Relaxed structures from a DFT study of Ge on Zr's site next to Nb on Zr's site in ZrO2 (P21/c)

They can include metastable forms and reference structures, such as a clean host or a free molecule. Learned potentials proposed many of the starting structures, and made any amorphous part.

A periodic cell (GeNbO96Zr46, charge +1), relaxed in r2SCAN:
144
Lattice="-4.2817 -10.4501 -5.2588 4.2817 -10.4501 5.2588 -11.1779 5.2251 5.2588" pbc="T T T"
Zr -3.384 -10.289 -3.738
O -4.952 -9.104 -2.786
O -4.477 -6.551 -2.493
O -4.535 -11.773 -2.448
O -7.758 -9.564 -1.86
O -2.656 -14.803 -1.825
O -2.638 -9.584 -1.821
O -2.593 -4.294 -1.844
Zr -6.057 -10.656 -1.477
Zr -6.029 -5.42 -1.503
Zr -3.812 -13.28 -1.089
Zr -8.951 -8.055 -1.104
Zr -3.804 -8.061 -1.115
O -2.1 -17.415 -0.797
O -7.26 -12.155 -0.788
O -2.092 -12.189 -0.8
O -12.434 -6.923 -0.777
O -7.233 -6.94 -0.801
O -2.097 -6.941 -0.811
O -0.241 -19.978 -0.277
O -5.385 -14.411 -0.132
O -0.235 -14.438 -0.12
O -10.526 -9.176 -0.129
O -5.379 -9.171 -0.12
O -0.257 -9.176 -0.127
O -10.551 -3.962 -0.119
O -0.26 -3.977 -0.117
O -5.279 -3.913 -0.121
O -10.066 -6.503 0.113
O -4.913 -6.47 0.139
O -4.92 -11.717 0.151
O 0.34 -1.558 0.427
O -3.055 -13.953 0.815
O -8.191 -8.74 0.793
O -3.055 -8.71 0.809
O -13.446 -3.503 0.798
O -8.191 -3.514 0.795
O -2.911 -3.423 0.765
Zr -1.376 -18.063 1.127
Zr -6.498 -12.844 1.116
Zr -1.335 -12.847 1.113
Zr -11.638 -7.632 1.098
Zr -6.484 -7.602 1.115
Zr -1.335 -7.607 1.099
Zr -11.68 -2.399 1.088
Zr -6.483 -2.386 1.1
Nb -1.302 -2.312 1.134
Zr -4.253 -15.457 1.53
Zr 0.889 -15.47 1.521
Zr -9.403 -10.235 1.523
Zr -4.246 -10.221 1.54
Zr 0.876 -10.216 1.502
Zr -9.41 -5.006 1.523
Zr -4.221 -4.969 1.52
Zr 0.895 -4.996 1.508
Zr -4.271 0.226 1.515
O -2.525 -16.574 1.841
O -7.689 -11.347 1.835
O -2.511 -11.326 1.827
O -12.824 -6.123 1.841
O -7.69 -6.123 1.84
O -2.52 -6.079 1.807
O -2.487 -0.953 1.807
O -7.68 -0.884 1.814
O -0.69 -3.78 2.446
O -5.819 -14.339 2.507
O -0.653 -14.315 2.519
O -10.982 -9.123 2.51
O -5.822 -9.097 2.52
O -0.631 -9.095 2.517
O -10.994 -3.884 2.501
O -5.817 -3.874 2.498
O -5.815 1.346 2.499
O -5.36 -17.014 2.747
O -10.517 -11.817 2.745
O -10.52 -1.333 2.739
O -5.343 -1.332 2.741
O -5.352 -11.792 2.763
O -0.173 -11.778 2.754
O -10.496 -6.576 2.75
O -5.339 -6.539 2.772
O -0.213 -6.546 2.752
O -8.638 -14.761 3.406
O -3.477 -14.785 3.436
O -8.647 -9.561 3.437
O 1.719 -9.575 3.425
O -3.481 -9.548 3.436
O -8.649 -4.332 3.422
O -3.469 -4.293 3.398
O -8.648 0.905 3.421
Zr -6.934 -15.908 3.736
Zr -12.088 -10.687 3.722
Zr -6.942 -10.69 3.75
Zr -1.772 -10.672 3.739
Zr -12.08 -5.451 3.731
Zr -6.938 -5.444 3.744
Zr -1.783 -5.447 3.735
Zr -12.075 -0.219 3.734
Zr -6.941 -0.208 3.73
Zr -9.889 -13.346 4.141
Zr 0.558 -13.219 4.136
Zr -9.85 -2.828 4.138
Zr -4.688 -13.287 4.159
Zr -9.841 -8.065 4.153
Zr -4.703 -8.062 4.167
Zr 0.48 -8.063 4.153
Zr -4.695 -2.824 4.157
Zr -9.876 2.408 4.185
O -8.151 -12.199 4.449
O -8.13 -1.72 4.44
O -2.954 -12.176 4.453
O 2.378 -12.027 4.487
O -8.134 -6.932 4.489
O -2.981 -6.918 4.461
O -1.109 -9.18 5.139
O -6.262 -3.959 5.133
O -6.273 -9.187 5.15
O -10.97 -11.793 5.385
O -5.806 -11.735 5.384
O -0.601 -11.711 5.374
O -10.941 -6.498 5.381
O -0.626 -6.506 5.381
O -10.939 -1.277 5.373
O -5.797 -1.269 5.375
O -5.809 -6.516 5.457
O 1.227 -8.751 6.05
O -3.919 -8.736 6.046
O -9.098 -3.504 6.039
O -9.027 1.652 6.037
O -9.101 -8.709 6.076
O -3.932 -3.521 6.053
Zr -7.398 -7.61 6.406
Zr -2.216 -7.612 6.364
Zr -7.383 -2.39 6.352
Zr -5.125 -10.224 6.784
Zr -5.147 -4.995 6.805
O -8.567 -11.33 7.074
O -3.451 -6.151 7.115
O -8.579 -0.906 7.092
O -8.563 -6.071 7.15
O -6.68 -9.062 7.773
O -6.781 -3.903 7.755
O -6.384 -6.443 8.212
Ge -7.909 -5.359 8.818

A periodic cell (GeNbO96Zr46, charge -1), relaxed in r2SCAN:
144
Lattice="-4.2817 -10.4501 -5.2588 4.2817 -10.4501 5.2588 -11.1779 5.2251 5.2588" pbc="T T T"
Zr -3.375 -10.228 -3.732
O -4.942 -9.104 -2.741
O -4.467 -11.768 -2.515
O -4.539 -6.563 -2.52
O -2.651 -14.828 -1.791
O -7.787 -9.569 -1.81
O -2.619 -9.566 -1.817
O -2.638 -4.37 -1.817
Zr -6.064 -10.66 -1.537
Zr -6.066 -5.443 -1.521
Zr -3.831 -13.27 -1.14
Zr -8.977 -8.053 -1.086
Zr -3.82 -8.059 -1.091
O -1.922 -17.494 -0.827
O -7.246 -12.179 -0.816
O -2.094 -12.201 -0.793
O -12.392 -6.961 -0.808
O -7.242 -6.961 -0.824
O -2.105 -6.951 -0.802
O -0.215 -9.173 -0.172
O -10.524 -3.946 -0.158
O -0.225 -19.634 -0.098
O -0.25 -14.405 -0.107
O -5.37 -14.35 -0.129
O -10.558 -9.187 -0.082
O -5.413 -9.177 -0.124
O -5.413 -3.971 -0.126
O -0.243 -3.974 -0.118
O -4.913 -11.707 0.104
O -10.074 -6.494 0.129
O -4.929 -6.497 0.112
O -3.104 -14.011 0.841
O -8.223 -8.706 0.826
O -3.087 -8.732 0.797
O -13.351 -3.497 0.805
O -8.205 -3.492 0.799
O -3.061 -3.514 0.806
Zr -1.323 -18.076 1.107
Zr -6.49 -12.833 1.077
Zr -1.326 -12.826 1.128
Zr -11.655 -7.624 1.115
Zr -6.487 -7.625 1.107
Zr -1.324 -7.625 1.117
Zr -11.631 -2.392 1.085
Zr -6.48 -2.377 1.095
Zr -1.348 -2.382 1.098
Zr 0.907 -15.451 1.527
Nb -4.249 -15.411 1.504
Zr -9.411 -10.232 1.533
Zr -4.243 -10.235 1.528
Zr 0.884 -10.204 1.537
Zr -9.398 -5.005 1.514
Zr -4.257 -5.014 1.532
Zr 0.871 -5.034 1.519
Zr -4.289 0.229 1.528
O -2.623 -16.518 1.767
O -2.582 -11.405 1.833
O -7.677 -11.316 1.804
O -2.641 -6.185 1.847
O -12.828 -6.098 1.825
O -7.674 -6.1 1.806
O -7.677 -0.869 1.818
O -2.531 -0.887 1.816
O -5.764 -14.376 2.438
O -0.804 -9.245 2.351
O -0.697 -14.342 2.511
O -10.982 -9.1 2.53
O -5.828 -9.113 2.51
O -10.972 -3.886 2.48
O -5.831 -3.875 2.516
O -0.683 -3.822 2.514
O -0.304 -6.42 2.57
O -5.84 1.371 2.594
O -10.494 -11.789 2.746
O -5.371 -11.821 2.738
O -0.192 -11.82 2.741
O -10.497 -1.349 2.717
O -5.354 -1.337 2.747
O -5.319 -16.997 2.772
O -10.501 -6.567 2.757
O -5.367 -6.577 2.759
O -8.63 -14.777 3.437
O -3.533 -14.826 3.403
O 1.666 -9.615 3.44
O -8.649 -4.354 3.43
O -3.488 -4.342 3.441
O -8.657 -9.574 3.45
O -3.516 -9.59 3.455
O -8.667 0.861 3.467
Zr -6.922 -15.913 3.728
Zr -12.075 -10.662 3.729
Zr -6.922 -10.664 3.726
Zr -1.725 -10.609 3.748
Zr -1.757 -5.47 3.713
Zr -12.078 -5.445 3.736
Zr -6.927 -5.445 3.735
Zr -12.074 -0.233 3.725
Zr -6.926 -0.216 3.747
Zr -9.836 -2.829 4.134
Zr -9.843 -13.277 4.16
Zr -4.66 -13.258 4.151
Zr 0.462 -13.291 4.156
Zr -9.844 -8.055 4.164
Zr -4.671 -8.056 4.166
Ge 0.751 -8.096 4.241
Zr -4.69 -2.84 4.151
Zr -9.845 2.389 4.169
O -8.105 -12.183 4.436
O -2.942 -12.186 4.446
O 2.208 -12.218 4.428
O -8.115 -6.963 4.443
O -8.096 -1.751 4.438
O -2.927 -6.982 4.461
O -6.266 -9.181 5.135
O -6.259 -3.957 5.145
O -1.296 -9.315 5.318
O -10.915 -1.285 5.315
O -0.585 -11.765 5.373
O -10.882 -11.711 5.402
O -5.77 -11.711 5.361
O -10.953 -6.493 5.387
O -5.786 -6.487 5.378
O -5.779 -1.27 5.379
O -10.937 3.954 5.378
O -0.714 -6.275 5.537
O -9.09 -8.713 6.075
O -3.975 -8.668 6.111
O 1.254 -8.745 6.096
O -9.088 -3.482 6.067
O -3.924 -3.494 6.065
O -9.105 1.77 6.091
Zr -7.356 -7.611 6.367
Zr -2.175 -7.63 6.367
Zr -7.368 -2.394 6.366
Zr -5.117 -10.218 6.784
Zr -5.111 -5.01 6.794
O -8.548 -11.339 7.073
O -8.542 -6.11 7.068
O -3.404 -6.114 7.1
O -8.537 -0.855 7.058
O -6.705 -9.108 7.773
O -6.688 -3.881 7.778
O -6.209 -6.572 8.007
Zr -7.8 -5.45 8.984

A periodic cell (GeNbO96Zr46, charge -2, net moment 1 μB), relaxed in r2SCAN:
144
Lattice="-4.2817 -10.4501 -5.2588 4.2817 -10.4501 5.2588 -11.1779 5.2251 5.2588" pbc="T T T"
Zr -3.378 -10.231 -3.73
O -4.944 -9.108 -2.73
O -4.457 -11.787 -2.506
O -4.472 -6.576 -2.505
O -2.62 -14.783 -1.82
O -7.773 -9.57 -1.82
O -2.619 -9.575 -1.817
O -2.644 -4.34 -1.816
Zr -6.047 -10.671 -1.528
Zr -6.053 -5.451 -1.525
Zr -3.809 -13.274 -1.094
Zr -8.976 -8.072 -1.101
Zr -3.812 -8.065 -1.098
O -2.094 -17.402 -0.807
O -7.243 -12.173 -0.803
O -2.078 -12.185 -0.821
O -12.386 -6.974 -0.829
O -7.239 -6.986 -0.819
O -2.092 -6.969 -0.822
O -0.21 -19.636 -0.118
O -5.405 -14.37 -0.12
O -0.24 -14.402 -0.107
O -10.559 -9.187 -0.094
O -5.379 -9.19 -0.096
O -0.243 -9.181 -0.145
O -10.561 -3.963 -0.121
O -5.4 -3.979 -0.114
O -0.232 -3.966 -0.116
O -4.89 -11.698 0.12
O -10.063 -6.495 0.101
O -4.91 -6.504 0.12
O -4.794 -1.4 0.274
O -3.055 -13.966 0.805
O -8.237 -8.713 0.819
O -3.079 -8.746 0.831
O -13.369 -3.477 0.826
O -8.227 -3.496 0.817
O -3.025 -3.534 0.808
Zr -1.335 -18.074 1.1
Zr -6.478 -12.821 1.104
Zr -1.321 -12.819 1.109
Zr -11.64 -7.619 1.097
Zr -6.497 -7.617 1.101
Zr -1.326 -7.611 1.114
Zr -11.644 -2.383 1.104
Zr -6.469 -2.373 1.092
Zr -1.345 -2.394 1.1
Zr -4.249 -15.449 1.52
Zr 0.887 -15.437 1.541
Zr -9.418 -10.233 1.543
Nb -4.291 -10.205 1.534
Zr 0.872 -10.242 1.55
Zr -9.406 -5 1.51
Zr -4.245 -4.995 1.516
Zr 0.89 -5.005 1.538
Zr -4.262 0.211 1.511
O -2.535 -16.577 1.821
O -2.605 -11.363 1.779
O -7.701 -11.329 1.822
O -12.823 -6.094 1.798
O -7.675 -6.094 1.805
O -2.532 -6.111 1.825
O -7.681 -0.873 1.818
O -2.5 -0.889 1.835
O -0.529 -8.969 2.439
O -0.726 -14.368 2.52
O -5.833 -14.337 2.504
O -10.993 -9.099 2.523
O -5.925 -9.097 2.501
O -10.976 -3.879 2.5
O -5.823 -3.874 2.511
O -0.677 -3.866 2.521
O -0.041 -11.91 2.596
O -5.856 1.326 2.568
O -5.348 -17.043 2.737
O -5.37 -11.804 2.73
O -10.494 -6.574 2.718
O -5.355 -6.568 2.746
O -10.514 -1.341 2.748
O -10.515 -11.791 2.761
O -0.194 -6.505 2.766
O -5.371 -1.335 2.799
O -3.748 -9.703 3.405
O 1.685 -9.583 3.444
O -8.656 -4.353 3.435
O -8.668 0.871 3.445
O -8.653 -14.806 3.454
O -3.526 -14.839 3.458
O -8.673 -9.588 3.46
O -3.51 -4.351 3.456
Ge -2.085 -10.726 3.626
Zr -6.921 -15.902 3.713
Zr -12.088 -10.673 3.747
Zr -6.918 -10.663 3.723
Zr -12.067 -5.445 3.722
Zr -6.929 -5.436 3.725
Zr -1.77 -5.442 3.743
Zr -12.101 -0.21 3.731
Zr -6.931 -0.22 3.748
Zr 0.418 -13.224 4.146
Zr -9.836 -13.277 4.159
Zr -4.692 -13.292 4.156
Zr -9.848 -8.05 4.155
Zr 0.451 -8.094 4.162
Zr -4.716 -8.043 4.157
Zr -9.846 -2.84 4.16
Zr -4.691 -2.827 4.164
Zr -9.845 2.39 4.158
O -8.109 -12.189 4.444
O -2.976 -12.248 4.44
O 2.211 -12.197 4.436
O -8.102 -6.97 4.427
O -2.941 -7.022 4.405
O -8.123 -1.738 4.448
O -6.28 -9.178 5.149
O -6.262 -3.957 5.138
O -0.998 -9.039 5.317
O -10.927 -6.476 5.311
O -10.931 -11.712 5.38
O -5.788 -11.716 5.374
O -5.782 -6.491 5.37
O -0.64 -6.436 5.369
O -10.94 -1.271 5.381
O -5.799 -1.271 5.398
O -10.928 3.952 5.379
O 1.336 -8.798 6.05
O -9.095 -8.698 6.076
O -3.941 -8.715 6.064
O -9.074 -3.503 6.05
O -3.941 -3.469 6.086
O -9.089 1.741 6.077
Zr -2.176 -7.654 6.355
Zr -7.368 -7.609 6.365
Zr -7.379 -2.402 6.366
Zr -5.122 -10.229 6.783
Zr -5.111 -5.003 6.787
O -8.553 -11.312 7.068
O -8.5 -6.07 7.054
O -3.386 -6.077 7.052
O -8.554 -0.875 7.078
O -6.708 -9.102 7.774
O -6.685 -3.873 7.773
O -6.198 -6.573 8.006
Zr -7.792 -5.447 8.989
